Simulation summary

Mg4IrRhSn2 (P-6m2, hexagonal), neutral Rh-on-Ir antisite defect, periodic cell with 32 atoms | r2SCAN+SOC | density of states within about 0.4 eV of the Fermi level 0.380 states/eV per atom
CaPd3Au (Imma, orthorhombic), neutral Au self-interstitial, periodic cell with 30 atoms | DFT-PBEsol | density of states within about 0.4 eV of the Fermi level 0.589 states/eV per atom
Ta3Mo5C4N4 (Cm), B substituting for C (site 3 of 3), 1 in 8 | r2SCAN+SOC | density of states within about 0.4 eV of the Fermi level 0.313 states/eV per atom
La8P4S3 (C2/m, monoclinic) | HSEsol | density of states within about 0.4 eV of the Fermi level 0.425 states/eV per atom